* Mg2TaN3 [No. 36]: rev-vdW-DF2 computed minimum direct band gap 3.222 eV
* (0001)-oriented trigonal Na3InCl6 surface [No. 163], film thickness 6.2 Å: r2SCAN+D4 computed minimum direct band gap 4.720 eV
* Bi2Sb2Ga2Te9 [No. 12], two-dimensional structure, thickness of 2 layers: HISS computed minimum direct band gap 0.735 eV
* (100)-oriented Cd2HgS2Te surface [No. 119], film thickness 4.3 Å: HSE06 computed minimum direct band gap 1.982 eV